First-principles data

crystal, symmetry, functional, density [g/cm³], energy above competing phases [meV/atom], cohesive energy [eV/atom]
MgHfN2, I41/amd, DFT-r2SCAN, 8.59, -158, 6.09